DFT results

* tetragonal Al2 Co3 Mg1(110) (P4/mmm), 4.0 Å film: HSE06 hybrid DFT magnetic moment 0.8 μ_B/atom
* BaMgCuAs2 (I-4m2), neutral Cu vacancy, 25-atom cell: DFT-LDA density of states within about 0.4 eV of the Fermi energy 0.517 states/eV per atom
* Au1 Ni1, (001)-oriented slab, about 14 Å thick: DFT-LDA magnetic moment 0.2 μ_B/atom
* TiMn2Sb (Fm-3m), (110) surface, 6.4 Å film: vdW-DF2 (remark: doubtful) density of states within about 0.2 eV of the Fermi energy 0.801 states/eV per atom, degree of spin polarisation around E_F -34.97 %, highest spin magnetic moment among all atomic sites 2.418 μB
* Au8Al (I4/mmm), (101) surface, 10.8 Å film: HSEsol (remark: doubtful: it includes the strain energy of another functional's geometry) γ_surf 1.2 J/m^2
* rhombohedral Al6 Ge4 Pt1 Y2 (R-3m), Si_Ge center (7-fold site), 1 in 16: r²SCAN+rVV10 density of states within about 0.4 eV of the Fermi energy 0.212 states/eV per atom
* hexagonal Nb1 S8 Ta1 W2 (P-6m2), V_Ta^0 center, 48-atom cell: GFN1-xTB (tight binding) density of states within about 0.4 eV of the Fermi energy 0.483 states/eV per atom
* Cu2NiAsS4 (I-42m), Zn substituting for Cu, 1 in 8: DFT (PBEsol) substitution energy E_sub -0.5 eV